Simulation summary

compound	symmetry	functional	remark	result
IrPdSi	F-43m	SOGGA	-	elastic stiffness coefficient c44 63.67 GPa; Poisson's ratio (Hill) 0.336; v_L (polycrystal) 5.380 km s⁻¹; transverse wave speed c_T in a polycrystalline solid 2.672 km s⁻¹; elastic-constant Debye temperature T_D 365.5 K
ordered Ge0.3Si0.7	I-4m2	MACE-MPA-0 (machine-learned potential)	-	elastic stiffness coefficient c44 61.12 GPa; Poisson's ratio (Hill) 0.262; calculated Vickers hardness (empirical relation) 7.062 GPa; v_L (polycrystal) 6.678 km s⁻¹; transverse wave speed c_T in a polycrystalline solid 3.795 km s⁻¹; elastic-constant Debye temperature T_D 453.9 K
Al5N2P3	R3m	PET-MAD-S 1.6+D3(BJ) (machine-learned potential)	-	elastic stiffness coefficient c44 56.29 GPa; Poisson's ratio (Hill) 0.270; calculated Vickers hardness (empirical relation) 9.115 GPa; v_L (polycrystal) 8.458 km s⁻¹; transverse wave speed c_T in a polycrystalline solid 4.745 km s⁻¹; elastic-constant Debye temperature T_D 625.9 K
ScAgSe2	P3m1	SevenNet-0 (machine-learned potential)	-	elastic stiffness coefficient c44 5.74 GPa; Poisson's ratio (Hill) 0.400; v_L (polycrystal) 3.585 km s⁻¹; transverse wave speed c_T in a polycrystalline solid 1.462 km s⁻¹; elastic-constant Debye temperature T_D 170.0 K
Sc4C2SSe	P-6m2	PET-OMAD-S (machine-learned potential)	-	elastic stiffness coefficient c44 94.37 GPa; Poisson's ratio (Hill) 0.202; v_L (polycrystal) 7.472 km s⁻¹; transverse wave speed c_T in a polycrystalline solid 4.566 km s⁻¹; elastic-constant Debye temperature T_D 603.8 K
Mg2YPt2	I4/mmm	PET-OMat-S (machine-learned potential)	-	elastic stiffness coefficient c44 13.39 GPa; Poisson's ratio (Hill) 0.391; v_L (polycrystal) 3.702 km s⁻¹; transverse wave speed c_T in a polycrystalline solid 1.568 km s⁻¹; elastic-constant Debye temperature T_D 193.9 K
CaMgTe2	R-3m	MACE-MPA-0 (machine-learned potential)	-	elastic stiffness coefficient c44 25.66 GPa; Poisson's ratio (Hill) 0.250; v_L (polycrystal) 4.062 km s⁻¹; transverse wave speed c_T in a polycrystalline solid 2.346 km s⁻¹; elastic-constant Debye temperature T_D 251.1 K
CaAg2In	P4/mmm	PET-OMAD-S (machine-learned potential)	-	elastic stiffness coefficient c44 24.84 GPa; Poisson's ratio (Hill) 0.333; v_L (polycrystal) 3.407 km s⁻¹; transverse wave speed c_T in a polycrystalline solid 1.704 km s⁻¹; elastic-constant Debye temperature T_D 205.0 K
Hg6SSe2Te3	P3m1	PET-OMAD-S (machine-learned potential)	-	elastic stiffness coefficient c44 10.54 GPa; Poisson's ratio (Hill) 0.374; v_L (polycrystal) 2.785 km s⁻¹; transverse wave speed c_T in a polycrystalline solid 1.249 km s⁻¹; elastic-constant Debye temperature T_D 133.4 K
V4InC2As	P-6m2	PET-OMAD-S (machine-learned potential)	-	elastic stiffness coefficient c44 124.2 GPa; Poisson's ratio (Hill) 0.251; v_L (polycrystal) 6.554 km s⁻¹; transverse wave speed c_T in a polycrystalline solid 3.781 km s⁻¹; elastic-constant Debye temperature T_D 541.8 K
LiPbF3	R3m	DFT-PBEsol	-	elastic stiffness coefficient c44 0.31 GPa
W2Ru3Ir3	P-6m2	PET-OMat-S (machine-learned potential)	-	elastic stiffness coefficient c44 163.0 GPa; Poisson's ratio (Hill) 0.260; v_L (polycrystal) 5.558 km s⁻¹; transverse wave speed c_T in a polycrystalline solid 3.164 km s⁻¹; elastic-constant Debye temperature T_D 429.5 K
CsZnAs	P4/nmm	BEEF-vdW	-	elastic stiffness coefficient c44 9.46 GPa; Poisson's ratio (Hill) 0.205; v_L (polycrystal) 2.563 km s⁻¹; transverse wave speed c_T in a polycrystalline solid 1.561 km s⁻¹; elastic-constant Debye temperature T_D 163.6 K
ordered BeSn0.5Si0.5P2	I-4	MACE-MPA-0 (machine-learned potential)	-	elastic stiffness coefficient c44 61.63 GPa; Poisson's ratio (Hill) 0.248; v_L (polycrystal) 6.540 km s⁻¹; transverse wave speed c_T in a polycrystalline solid 3.786 km s⁻¹; elastic-constant Debye temperature T_D 474.4 K
Mg3TiRh4	P4/mmm	PET-OMat-S (machine-learned potential)	-	elastic stiffness coefficient c44 67.50 GPa; Poisson's ratio (Hill) 0.291; v_L (polycrystal) 5.441 km s⁻¹; transverse wave speed c_T in a polycrystalline solid 2.953 km s⁻¹; elastic-constant Debye temperature T_D 397.9 K
Pb4HgS3Se2	I4mm	MACE-MPA-0 (machine-learned potential)	-	elastic stiffness coefficient c44 10.38 GPa; Poisson's ratio (Hill) 0.304; v_L (polycrystal) 2.874 km s⁻¹; transverse wave speed c_T in a polycrystalline solid 1.524 km s⁻¹; elastic-constant Debye temperature T_D 167.8 K
HgAl4Sb4S	R3m	PET-OMat-S (machine-learned potential)	-	elastic stiffness coefficient c44 22.11 GPa; Poisson's ratio (Hill) 0.278; v_L (polycrystal) 4.162 km s⁻¹; transverse wave speed c_T in a polycrystalline solid 2.309 km s⁻¹; elastic-constant Debye temperature T_D 247.5 K
ordered Cd0.25Zn0.75O	P-4m2	PET-OMat-S+D3(BJ) (machine-learned potential)	-	elastic stiffness coefficient c44 41.59 GPa; Poisson's ratio (Hill) 0.389; v_L (polycrystal) 5.273 km s⁻¹; transverse wave speed c_T in a polycrystalline solid 2.248 km s⁻¹; elastic-constant Debye temperature T_D 320.7 K
CoPdGe4	R-3m	PET-OMat-S (machine-learned potential)	doubtful: it relaxed to a cell whose proportions differ from the given one's by over 8%	elastic stiffness coefficient c44 36.94 GPa; Poisson's ratio (Hill) 0.360; v_L (polycrystal) 4.410 km s⁻¹; transverse wave speed c_T in a polycrystalline solid 2.061 km s⁻¹; elastic-constant Debye temperature T_D 269.7 K
ZnPbP2	I-42d	DFT-PBEsol	-	elastic stiffness coefficient c44 44.90 GPa; Poisson's ratio (Hill) 0.277; v_L (polycrystal) 4.301 km s⁻¹; transverse wave speed c_T in a polycrystalline solid 2.389 km s⁻¹; elastic-constant Debye temperature T_D 276.7 K
Ca2HgP2	I4/mmm	PET-OMat-S (machine-learned potential)	-	elastic stiffness coefficient c44 3.24 GPa; Poisson's ratio (Hill) 0.333
CsRb2Au3P2	R-3m	PET-OMAD-S+D3(BJ) (machine-learned potential)	-	elastic stiffness coefficient c44 13.09 GPa; Poisson's ratio (Hill) 0.324; v_L (polycrystal) 2.528 km s⁻¹; transverse wave speed c_T in a polycrystalline solid 1.291 km s⁻¹; elastic-constant Debye temperature T_D 144.7 K
V5TaIr2	P-4m2	SevenNet-l3i5 (machine-learned potential)	-	elastic stiffness coefficient c44 37.34 GPa; Poisson's ratio (Hill) 0.408; v_L (polycrystal) 5.045 km s⁻¹; transverse wave speed c_T in a polycrystalline solid 1.991 km s⁻¹; elastic-constant Debye temperature T_D 276.2 K
Ti3AgN2	P6_3/mmc	DFT-PBEsol	-	elastic stiffness coefficient c44 48.14 GPa; Poisson's ratio (Hill) 0.311; v_L (polycrystal) 6.655 km s⁻¹; transverse wave speed c_T in a polycrystalline solid 3.487 km s⁻¹; elastic-constant Debye temperature T_D 507.8 K